## GeSi3O8 (C2), -3% uniaxial strain along [001]
B3LYP results
calculated minimum direct energy gap: 6.943 eV

## HfGeSi2O8 (I-4m2), +1.6% biaxial strain in the (001) plane, other dimensions held
PBE0@PBE results
calculated minimum direct energy gap: 3.307 eV